Simulation summary

Task: estimate the r2SCAN + T-matrix and Boltzmann transport result for Be_Ga in β-Ga2O3 (C2/m) (tetrahedrally coordinated Ga site, q = +1, defect density 1e20 cm⁻³, at 300 K, within the relaxation time approximation, without free-carrier scattering) (remark: this method missed its lab check on dopants that give free carriers; the defect's scattering is probably a little low).
Answer: ν at 50% cumulative κL 2.0 THz and phonon MFP Λ at κ_cum/κL = 50% 72 nm

Q: What does HSE06 give for the near-interface arsenic dangling bond (backed by two gallium atoms and one aluminum atom) in a stack of Al2O3 on arsenic-terminated GaAs(001) (1.0 Å into the GaAs from interface 2, the lower As-terminated (001) face of GaAs against Al2O3, total charge +1, reaction: among the atoms of As-H, a step that breaks As-H and forms As-H and As-As) (remark: one path at one site in one model; the atom ends bonded to another, not bare; not checked against measurements)?
A: The energy of the final state relative to the initial state is -0.43 eV.

Task: estimate the HSE06 ΔSCF on r2SCAN geometries result for an In atom (with a share of the trapped electrons; neighbours O at 2.11, 2.12 and 2.39 Å; nearest metal Zn at 2.68 Å; 1.38 Å from the defect) at an O vacancy with one H 4.8 Å away (charge -1; as H on metal; the missing O was bonded to 1 In and 2 Zn; the metals nearest to the vacant site are In at 1.4 Å, Zn at 2.0 Å, Zn at 2.5 Å, Zn at 3.1 Å and Zn at 3.3 Å) in In-Ga-Zn oxide (amorphous, 1:1:2 metal atomic ratio) (remark: not checked against measurements; a learned potential made the glass; metals trap two of the electrons, and in HSE06 such forms are almost never as stable as charge +1; without the cell's charged background, about 0.2 eV higher per unit of positive charge).
Answer: In 3d core-level binding energy shift relative to the In average in the defect-free film -0.64 eV

Task: estimate the transition-state theory with Eckart tunneling on PBE0-D3(BJ)//ωB97X-D3(BJ) result for the gas-phase abstraction Ti(N(CH3)2)2Cl2 + SiH3 → Ti(N(CH3)2)2Cl + SiH3Cl (remark: not checked against measurements; overstated, as the saddle lies below the reactants).
Answer: log10 of the high-pressure-limit rate constant (cm³ molecule⁻¹ s⁻¹) at 100 °C -14.6, log10 of the high-pressure-limit rate constant (cm³ molecule⁻¹ s⁻¹) at 200 °C -14.6, log10 of the high-pressure-limit rate constant (cm³ molecule⁻¹ s⁻¹) at 300 °C -14.5 and log10 of the high-pressure-limit rate constant (cm³ molecule⁻¹ s⁻¹) at 400 °C -14.5

Task: estimate the r2SCAN+rVV10 result for one Zr atom on free-standing monolayer 1T-PtSe2 with one Pt vacancy (at the transition state for passing through).
Answer: vertical displacement from the sheet midplane, upward positive -0.07 Å, q_Bader(Zr) 1.92 e, Hirshfeld-partitioned spin magnetization on Zr 0.04 Bohr magnetons, total magnetisation 0.0 Bohr magnetons, nearest-neighbor Zr–Se distance 2.48 Å and nearest-neighbor Zr–Pt distance 2.55 Å

Task: estimate the optB88-vdW//rev-vdW-DF2 result for H2 on Rh(211) in the presence of preadsorbed EtCp (2.2 ligands/nm²) (slab cell with a surface area of 1.78 nm²) (remark: the same calculation in rev-vdW-DF2 missed its lab check on clean surfaces; it may split as it lands; the search may have missed a lower arrangement of the layer; the clean surface's cell may differ in width; it binds differently on the clean surface).
Answer: change in adsorption energy relative to the clean surface (positive = weaker binding) 0.38 eV

Q: What does r2SCAN give for an O atom (bonded to 1 In and 3 Zn; 3.10 Å from the defect) at an O vacancy (charge +2; the missing O was bonded to 2 In and 2 Zn; nearest metals In at 2.2 Å, Zn at 2.2 Å, In at 2.4 Å, Zn at 2.5 Å and Zn at 3.2 Å) in amorphous In-Zn oxide (In:Zn = 1:5) (remark: such values missed their lab check; a learned potential made the glass; the structure isn't a minimum in HSE06)?
A: The ¹⁷O quadrupole coupling constant (C_Q) is -3.12 MHz and the EFG tensor asymmetry is 0.49.

Task: estimate the PBEsol ΔSCF on r2SCAN+rVV10 geometries result for a Cl atom (bonded to Ti, and to Zr of the surface; one of 3 alike) of intact adsorbed TiCl4 on clean monoclinic ZrO2(-111) surface (coverage 0.75 × 10¹⁴ cm⁻²) (remark: not checked against measurements).
Answer: Cl 2p3/2 binding energy shift relative to Cl bonded to Ti in gas-phase TiCl4 -1.98 eV